With PET-OMat-S (machine-learned potential), we obtain for Zr₅Ti₄Ir₄ (space group #87) a frequency of the lowest Γ-point optical mode (negative values denote imaginary frequencies) of 52.35 1/cm. Calculations on a neutral In monovacancy (V_In) (next to 4 As) in In₃Al₃N₂As₄ (space group #156) (36-atom simulation cell, with respect to the elemental phases) with r²SCAN+SOC (remark: doubtful: it includes the strain energy of another functional's geometry) yield a formation energy of 2.05 eV. With DFT (PBEsol), we obtain for the (001) surface of Fe5C2 (space group C2/c) (12.2 Å film) a workfunction of 4.60 eV. Calculations on a Nb₃W₂Mo(110) slab (space group #99) (9.0 Å thick) with optB88-vdW yield a near-Fermi-level density of states (DOS, window half-width ≈ 0.2 eV) of 0.860 states/eV per atom. With r2SCAN meta-GGA, we obtain for an In-for-Sn substitution (In_Sn) in La₄SnSe₃ (space group #139) (1 of 4 replaced) a substitution energy of 0.83 eV. Calculations on SrCuBiS3 (space group P21/m) with HSE06 hybrid DFT yield a calculated band gap E_g of 1.91 eV. Calculations on Cd substituting for Cu (site 3 of 3) in Cu2C3S3 (space group P-1) (1 in 8) with r2SCAN meta-GGA (remark: doubtful: the average over energy may be far from the value at the Fermi level itself, and can even change the other way) yield a near-Fermi-level density of states (DOS, window half-width ≈ 0.4 eV) of 0.147 states/eV per atom. With HSE06 hybrid DFT, we obtain for La₄Fe₄Si₃Ge₅ (space group #8) a near-Fermi-level density of states (DOS, window half-width ≈ 0.4 eV) of 0.358 states/eV per atom. Calculations on a neutral C antisite on the B site (C_B) in RbBC₄N₄ (space group #88) (supercell of 40 atoms) with Hartree-Fock yield a total magnetic moment per cell of 1 Bohr magnetons and a highest spin moment of any atom of 0.107 Bohr magnetons. Calculations on Pb substituting for Sn in Na2SnBr4 (space group Cmmm) (1 in 4) with SCAN+rVV10 yield a calculated max. energy gap near E_F of 2.927 eV and a calculated energy separation between the highest filled and lowest empty states of 2.927 eV. Calculations on MgHfZn₁₁ (space group #2) with HISS yield a near-Fermi-level density of states (DOS, window half-width ≈ 0.4 eV) of 0.184 states/eV per atom. With r2SCAN meta-GGA, we obtain for an YZrHCl(112̄0) slab (space group #160) (3.5 Å thick) a near-Fermi-level density of states (DOS, window half-width ≈ 0.2 eV) of 0.874 states/eV per atom. Calculations on a Na-for-Y substitution (Na_Y) (site 1 of 2) in C-type Y₂O₃ (1 of 16 replaced) with r2SCAN meta-GGA yield a lattice parameter a of 10.64 angstrom, a mean dopant-site bond length (CN = 6) of 2.458 angstrom and a relative variation of the volume per atom of 0.717 %. Calculations on ZnPb3Se4 (space group Pm-3m) with MACE-MPA-0 (machine-learned potential) yield an enthalpy of formation of -0.43 eV/atom. With HSE06 hybrid DFT, we obtain for InVO4 (space group Cmcm) (remark: doubtful: it includes the strain energy of another functional's geometry) an enthalpy of formation of -2.16 eV/atom. With DFT-LDA, we obtain for a H-for-O substitution (H_O) in scheelite-type SrMoO₄ (12.5% H substitution) (remark: doubtful: differences from other cells or methods may come from unequal k-meshes, smearings or other settings) a highest spin moment of any atom of 0.626 Bohr magnetons. Calculations on GaAl5P4Sb2 (space group Cm) with DFT (PBEsol) yield a lattice parameter a of 6.927 angstrom, a cell parameter along the b axis of 4.026 angstrom, a unit cell dimension c of 19.90 angstrom, a volumetric mass density of 3.424 g cm⁻³, a mean nearest-neighbor separation of 2.430 angstrom and a mean nearest-neighbour (NN) distance of phosphorus for a coordination number of 4 of 2.413 angstrom. Calculations on CsCaHCl₂ (space group #123) with HISS yield a V/N of 27.4 A^3/atom. Calculations on Y substituting for Ag in phi-AgIn2 (space group I4/mcm) (12.5% Y) with SCAN+rVV10 yield a near-Fermi-level density of states (DOS, window half-width ≈ 0.4 eV) of 0.387 states/eV per atom. Calculations on ZrCoGe (space group #129) with DFT (PBEsol) yield a near-Fermi-level density of states (DOS, window half-width ≈ 0.2 eV) of 0.876 states/eV per atom. Calculations on a neutral Y vacancy in Y3IrAl3SnGe (space group P3) (27-atom cell, from the pure elements) with DFT-LDA (remark: doubtful: it includes the strain energy of another functional's geometry) yield a formation energy of 3.52 eV. Calculations on a Ti₅Se₄(001) slab (space group #87) (6.9 Å thick) with HSEsol yield a workfunction of 3.84 eV. Calculations on a SC16 GaAs(001) slab (3.5 Å thick) with DFT (PBEsol) yield an ionization potential (IP) of 5.54 eV. When GaAs (F-43m) is measured, the ionisation energy is 5.4 eV ((001) face, c(2x8) reconstruction, corrected value, ultraviolet photoemission). Calculations on an Ag₈Al(001) slab (space group #139) (4.1 Å thick) with SG4 (remark: doubtful) yield a workfunction of 4.28 eV. Calculations on the (11-20) surface of GeHfO3 (space group R3m) (5.8 Å film) with HSE06 hybrid DFT yield a calculated band gap E_g of 4.48 eV. With vdW-DF-cx, we obtain for Lu₆Zn₅Si (space group #65) a near-Fermi-level density of states (DOS, window half-width ≈ 0.4 eV) of 0.657 states/eV per atom. With DFT (PBEsol), we obtain for a neutral Ge monovacancy (V_Ge) in MgLaPtGe₂ (space group #119) (25-atom simulation cell, with respect to the elemental phases) a formation energy of 1.37 eV. Calculations on Mg₃CdTa₂Pd₁₈ (space group #107) with MACE-MPA-0 (machine-learned potential) yield an enthalpy of formation of -0.49 eV/atom. With DFT-LDA, we obtain for Pb₃Se₂S (space group #63) a V/N of 27.6 A^3/atom. With HSEsol, we obtain for P substituting for Al (site 1 of 3) in Al4CO4 (space group Cmc21) (6.25% P) a calculated max. energy gap near E_F of 2.550 eV and a calculated energy separation between the highest filled and lowest empty states of 2.550 eV. With BEEF-vdW, we obtain for a Ta-for-Nb substitution (Ta_Nb) (site 1 of 2) in Nb₄B₂SnAs (space group #187) (1 of 16 replaced) a near-Fermi-level density of states (DOS, window half-width ≈ 0.4 eV) of 0.362 states/eV per atom. Calculations on a neutral Cd vacancy (site 2 of 2) in Cd2Zn5S6Te (space group R3m) (42-atom cell, from the pure elements) with MS-PBEl (remark: doubtful: it includes the strain energy of another functional's geometry) yield a formation energy of 3.09 eV.